Calculations on the reaction [C6H9]* + RuO4 → [C6H9]O2RuO2* at a full inhibitor layer of 1-hexyne (bound by BuCCH → C6H9* + ½ H2; 5.6 per nm²) on TiN (100), bare (1.78 nm² cell) with r2SCAN+rVV10 (remark: not checked against measurements; other bonds change too) yield a ΔE, separated reactants → adsorbed products of -6.46 eV. Calculations on the reaction Ge-H* + MoCl5 → Ge-MoCl4* + HCl on Ge(100)-(2×1), with one H on each dimer atom (1.28 nm² cell) with rev-vdW-DF2//r2SCAN+rVV10 (remark: r2SCAN+rVV10 missed its lab check on barriers) yield an E_TS relative to the separated reactants of -0.33 eV. With r2SCAN+rVV10, we obtain for the reaction [C9H15N2]* + Hf(NMe2)4 → NMe2* + [C9H15N2]Hf(NMe2)3* (Hf(NMe2)4 = tetrakis(dimethylamido)hafnium) at a full inhibitor layer of 1,3-diisopropylimidazol-2-ylidene (bound by IiPr → C9H15N2* + ½ H2; 1.9 per nm²) on bare (0001) face of ruthenium (1.57 nm² cell) (remark: not checked against measurements; from a constrained structure, not a true saddle) an E_TS relative to the separated reactants of 3.38 eV and an E_a from the adsorbed state of 4.15 eV. Calculations on the reaction O-H* + Hf(OiPr)4 → O-Hf(OiPr)3* + iPrOH (Hf(OiPr)4 = tetraisopropoxohafnium) at a full inhibitor layer of bis(dimethylamino)dimethylsilane (bound by SiMe2(NMe2)2 + H* → SiC4H12N* + C2H7N; 1.7 per nm²) on amorphous HfO2 with 6.7×10¹⁴ OH/cm² (1.19 nm² cell) with r2SCAN+rVV10 (remark: not checked against measurements; a surface atom is drawn up, over an unknown barrier; one patch of a glass that a learned potential made; the top may be a constrained point on the way into the layer) yield an E_TS relative to the separated reactants of 0.33 eV and an inhibitor-induced shift in transition-state energy (inhibited minus uninhibited surface, each at its best site) of 3.01 eV. Calculations on HfCl4 adsorbed on a full inhibitor layer of (dimethylamino)trimethylsilane (bound by SiMe3(NMe2) → SiC5H14N* + ½ H2; 1.9 per nm²) on bare cubic TaN(100), distorted (1.54 nm² cell) with optB88-vdW//r2SCAN+rVV10 (remark: not checked against measurements; its electronic state is in doubt; the ideal slab's distortion is peculiar to this cell) yield a molecular adsorption energy, E(surface + molecule) − E(surface) − E(molecule) of -2.49 eV. With transition-state theory on rev-vdW-DF2//r2SCAN+rVV10, we obtain for the reaction Ru(dmbd)(CO)3 → C9H9O3Ru* + H* (by C-H scission, on the surface's metal atoms; Ru(dmbd)(CO)3 = tricarbonyl(2,3-dimethylbutadiene)ruthenium) on (110)-oriented Mo with a (2×1) superstructure of O in threefold hollows (one O per two surface Mo atoms) (1.12 nm² cell, gas at 10 Pa) (remark: this method missed its lab check on sticking probabilities; assumes that the H is carried off; includes a rearrangement of the surface) a log10 of the site-normalised net rate (s⁻¹) at 150 °C, parallel reactions not considered of -6.6, a log10 of the site-normalised net rate (s⁻¹) at 250 °C, parallel reactions not considered of -2.8, a log10 of the site-normalised net rate (s⁻¹) at 350 °C, parallel reactions not considered of -1.4 and a log10 of the site-normalised net rate (s⁻¹) at 450 °C, parallel reactions not considered of -1.7. With r2SCAN+rVV10, we obtain for the reaction N-H* + Rh(acac)3 → N-Rh(acac)2* + Hacac (Rh(acac)3 = tris(acetylacetonato)rhodium) on amorphous Si3N4 with surface densities of 4.3 NH2 and 4.3 NH per nm² (2.33 nm² cell) (remark: this method missed its lab check on barriers; a lower path may exist; its edge-sharing tetrahedra may be unusually reactive; one patch of a glass that a learned potential made; the slab has a lower form) an E_a from the adsorbed state of 1.66 eV and an E_TS relative to the separated reactants of 0.56 eV. With transition-state theory on ωB97M-V//r2SCAN+rVV10, we obtain for the reaction MoH2(C5H5)* + H2 → MoH3* + CpH on methylated amorphous SiO2 (a model of SiOCH), with 2.8 Si-CH3 and 1.4 OH per nm², carrying the product of O-H* + MoCp2H2 → O-MoH2(C5H5)* + CpH (1.45 nm² cell, gas at 10 Pa) (remark: not checked against measurements; a higher saddle may lie on the way; an unconfirmed saddle; one patch of a glass that a learned potential made; the slab may have a lower form) a log10 of the site-normalised net rate (s⁻¹) at 150 °C, parallel reactions not considered of -28.2, a log10 of the site-normalised net rate (s⁻¹) at 250 °C, parallel reactions not considered of -21.2, a log10 of the site-normalised net rate (s⁻¹) at 350 °C, parallel reactions not considered of -16.5 and a log10 of the site-normalised net rate (s⁻¹) at 450 °C, parallel reactions not considered of -13.1. Calculations on the reaction [C4H9S]* + MoO2Cl2 → Cl* + [C4H9S]MoO2Cl at a full inhibitor layer of butanethiol (bound by BuSH → C4H9S* + ½ H2; 6.5 per nm²) on NiAl (110), bare (0.92 nm² cell, gas at 10 Pa) with transition-state theory on r2SCAN+rVV10 (remark: not checked against measurements; a lower path may exist; an inhibitor lifts off the surface, over an unknown barrier; from a constrained structure, not a true saddle; includes a rearrangement of the surface; the top may be a constrained point on the way into the layer; with estimated vibrations) yield a log10 of the site-normalised net rate (s⁻¹) at 250 °C, parallel reactions not considered of -9.7, a log10 of the site-normalised net rate (s⁻¹) at 400 °C, parallel reactions not considered of -7.8 and a log10 of the site-normalised net rate (s⁻¹) at 550 °C, parallel reactions not considered of -6.5. With transition-state theory on r2SCAN+rVV10, we obtain for the reaction Hf(NMe2)4 → C8H23HfN4* + H* (by C-H scission; Hf(NMe2)4 = tetrakis(dimethylamido)hafnium) at a full inhibitor layer of ethanol (bound by EtOH → C2H5O* + H*; 5.1 per nm²), less one molecule per cell, on clean (001) surface of C54-TiSi2 (1.57 nm² cell, gas at 10 Pa) (remark: not checked against measurements; a lower path may exist; the inhibitors move aside, over an unknown barrier; the slab has a lower form; with estimated vibrations) an Arrhenius activation energy at 250 °C, relative to the adsorbed state of 1.58 eV, a log10 of the pre-exponential factor for the reaction from the adsorbed state in s⁻¹ at 250 °C of 8.0, a log10 of the surface reaction rate constant relative to the adsorbed state, k in s⁻¹, T = 250 °C of -7.2 and a log10 of the reactive uptake coefficient at 250 °C of -20.3. Calculations on the reaction Hf(NMe2)4 → Hf(NMe2)3* + NMe2* (Hf(NMe2)4 = tetrakis(dimethylamido)hafnium) at a full inhibitor layer of 1-octanethiol (bound by OctSH → C8H17S* + ½ H2; 6.1 per nm²) on bare (110) face of tungsten (1.48 nm² cell, gas at 10 Pa) with transition-state theory on rev-vdW-DF2//r2SCAN+rVV10 (remark: not checked against measurements; from a constrained structure, not a true saddle; the final products' energy is unknown; the inhibitors move aside, over an unknown barrier; with estimated vibrations) yield a log10 of the site-normalised net rate (s⁻¹) at 150 °C, parallel reactions not considered of -185.4, a log10 of the site-normalised net rate (s⁻¹) at 250 °C, parallel reactions not considered of -151.3 and a log10 of the site-normalised net rate (s⁻¹) at 350 °C, parallel reactions not considered of -128.1. Calculations on the reaction Ru(C5H5)Et(CO)* + H2 → RuHEt(CO)* + CpH on AlN(0001), with NH2 on three in four of the top Al atoms and NH3 on the rest, carrying the product of RuCpEt(CO)2 → Ru(C5H5)Et(CO)* + CO (1.00 nm² cell) with rev-vdW-DF2//r2SCAN+rVV10 (remark: not checked against measurements; other bonds change too; the polar slab has an unscreened field; the precursor's own reaction is doubtful) yield a ΔE, separated reactants → adsorbed products of 0.29 eV and a desorption energy of the gaseous by-product of 0.94 eV. With r2SCAN+rVV10, we obtain for the reaction O-H* + MoO2(acac)2 → O-MoO2(acac)* + Hacac (MoO2(acac)2 = bis(acetylacetonato)dioxomolybdenum) at a full inhibitor layer of (dimethylamino)trimethylsilane (bound by SiMe3(NMe2) + H* → SiC3H9* + C2H7N; 2.7 per nm²), less one molecule per cell, on amorphous Al2O3 with 7.2 OH per nm² (1.11 nm² cell) (remark: one patch of a glass that a learned potential made; the slab has a lower form) a net Bader charge of the reacting H atom at the TS of 0.56 e and a net Bader charge of the reacting Mo atom at the TS of 2.77 e. Calculations on the reaction Hf(OiPr)4 → C12H27HfO4* + H* (by C-H scission; Hf(OiPr)4 = tetraisopropoxohafnium) at a full inhibitor layer of acetylacetone (enol) (bound by Hacac → C5H7O2* + ½ H2; 2.7 per nm²) on bare Cu(111) (1.48 nm² cell, gas at 10 Pa) with transition-state theory on optB88-vdW//r2SCAN+rVV10 (remark: not checked against measurements; an unconfirmed saddle; the inhibitors move aside, over an unknown barrier; with estimated vibrations) yield a log10 of the surface reaction rate constant relative to the adsorbed state, k in s⁻¹, T = 250 °C of 4.8. With transition-state theory on r2SCAN+rVV10, we obtain for the reaction Mo(NtBu)2(NMe2)* + H2 → MoH(NtBu)2* + HNMe2 on Cu2O(100) with 5.6 bridging OH per nm² (a model of copper's native oxide), carrying the product of O-H* + Mo(NtBu)2(NMe2)2 → O-Mo(NtBu)2(NMe2)* + HNMe2 (1.43 nm² cell, gas at 10 Pa) (remark: not checked against measurements; a higher saddle may lie on the way; an approximate top, which may be no true saddle) an Arrhenius activation energy at 250 °C, relative to the adsorbed state of 0.75 eV, a log10 of the pre-exponential factor for the reaction from the adsorbed state in s⁻¹ at 250 °C of 10.5, a log10 of the surface reaction rate constant relative to the adsorbed state, k in s⁻¹, T = 250 °C of 3.3, a base-10 logarithm of the reverse rate coefficient in s⁻¹ at 250 °C of 6.8 and a log10 of the reactive uptake coefficient at 250 °C of -9.8. With r2SCAN+rVV10, we obtain for the reaction [C4H10O3P]* + Ru(tmm)(CO)3 → [C4H10O3P]Ru(tmm)(CO)2* + CO (Ru(tmm)(CO)3 = tricarbonyl(trimethylenemethane)ruthenium) at a full inhibitor layer of butylphosphonic acid (bound by BuPO3H2 + OH* → PC4H10O3* + H2O; 3.4 per nm²) on amorphous MoO3 with an OH density of 4.1 nm⁻², as a model of native Mo oxide (1.46 nm² cell) (remark: not checked against measurements; an unconfirmed saddle; one patch of a glass that a learned potential made) an E_TS relative to the separated reactants of 1.47 eV and an E_a from the adsorbed state of 2.01 eV. Calculations on the reaction Hf(NMe2)4 → C8H23HfN4* + H* (by C-H scission; Hf(NMe2)4 = tetrakis(dimethylamido)hafnium) at a full inhibitor layer of butanethiol (bound by BuSH → C4H9S* + H*; 2.5 per nm²), less one molecule per cell, on TiC (100), bare (1.21 nm² cell, gas at 10 Pa) with transition-state theory on optB88-vdW//r2SCAN+rVV10 (remark: not checked against measurements; crowded by its periodic images; the product can fall back, so it assumes a further step that takes 1 s; with estimated vibrations) yield a log10 of the site-normalised net rate (s⁻¹) at 150 °C, parallel reactions not considered of -23.5, a log10 of the site-normalised net rate (s⁻¹) at 250 °C, parallel reactions not considered of -19.0 and a log10 of the site-normalised net rate (s⁻¹) at 350 °C, parallel reactions not considered of -17.8. Calculations on tetrakis(dimethylamido)hafnium adsorbed on bare (110) face of tantalum (1.23 nm² cell, gas at 10 Pa) with transition-state theory on optB88-vdW//r2SCAN+rVV10 (remark: not checked against measurements) yield a log10 θ_eq of the intact molecule at 250 °C, neglecting reactions of 0.0. With transition-state theory on optB88-vdW//r2SCAN+rVV10, we obtain for the reaction HfCp(NMe2)3 → Hf(C5H5)(NMe2)2* + NMe2* (HfCp(NMe2)3 = (cyclopentadienyl)tris(dimethylamido)hafnium) on (0001) surface of wurtzite CoO bearing 5.7 bridging OH groups per square nanometre, representing cobalt native oxide (1.40 nm² cell, gas at 10 Pa) (remark: r2SCAN+rVV10 missed its lab check on sticking probabilities; a lower path may exist; includes a rearrangement of the surface; this method nearly closes the oxide's gap; with estimated vibrations) a log10 of the surface reaction rate constant relative to the adsorbed state, k in s⁻¹, T = 250 °C of 10.1. Calculations on the reaction RuCp2 → C10H9Ru* + H* (by C-H scission; RuCp2 = bis(cyclopentadienyl)ruthenium) on bare NiSi(010) surface, indexed in Pnma with b as the shortest axis (1.13 nm² cell, gas at 10 Pa) with transition-state theory on r2SCAN+rVV10 (remark: this method missed its lab check on sticking probabilities; a higher saddle may lie on the way; crowded by its periodic images; the adsorbed molecule has a nearly broken bond; the slab has a lower form; with estimated vibrations) yield an Arrhenius activation energy at 250 °C, relative to the adsorbed state of 1.38 eV, a log10 of the pre-exponential factor for the reaction from the adsorbed state in s⁻¹ at 250 °C of 12.3 and a log10 of the surface reaction rate constant relative to the adsorbed state, k in s⁻¹, T = 250 °C of -1.0. With r2SCAN+rVV10, we obtain for H2 adsorbed on amorphous Ta2O5 with 4.7 OH per nm², carrying the product of O-H* + Mo(NMe2)4 → O-Mo(NMe2)3* + HNMe2 (with further changes of bonds) (1.27 nm² cell) (remark: one patch of a glass that a learned potential made; the precursor's own reaction is doubtful; the slab has a lower form) a Δμ_z of the cell on adsorption, with z along the outward normal and positive meaning positive end outward of 0.05 e Å, a vibrational zero-point term in the adsorption energy of 0.07 eV and an entropy of adsorption in the harmonic approximation at 250 °C and 1 bar of -86 J/(mol K).